{"compound": "non-crystalline In–Ga–Zn oxide with [In]:[Ga]:[Zn] = 1:3:6", "system": "Zn atom (bonded to 3 O; to 4 O without the defect; 1.77 Å from the defect) at an O vacancy (charge 0; the missing O was bonded to 2 In, 1 Ga and 1 Zn; nearest metals Zn at 1.8 Å, In at 1.8 Å, Ga at 2.3 Å, In at 2.6 Å and Zn at 3.3 Å)", "method": "r²SCAN", "remark": "not checked against measurements; a learned potential made the glass; it may ionize in a larger cell; with the core hole its sign may differ", "Zn 1s binding energy shift in the initial-state approximation, relative to the Zn mean in the pristine film [eV]": 0.40, "initial-state contribution to the Zn 1s binding energy shift, referenced to the same atom with no defect present [eV]": 0.70}
{"compound": "H-covered (11-20) surface of 4H-SiC", "system": "reaction SiH2(g) + H* → SiH3* (insertion in a surface bond) at a surface Si atom, A = 1.07 nm² per surface cell", "method": "RPBE//r2SCAN+rVV10", "remark": "not checked against measurements; a structure isn't fully relaxed", "ΔE_ads before reaction (negative if bound) [eV]": -0.51, "E_rxn (product vs. separated reactants) [eV]": -2.00}